First-principles data

Ba5O4S [I4/m]
functional: r2SCAN+rVV10
net magnetization: 0.00 μB/atom

BiAsPoS2 [#14]
functional: r2SCAN meta-GGA
net magnetization: 0.00 μB/atom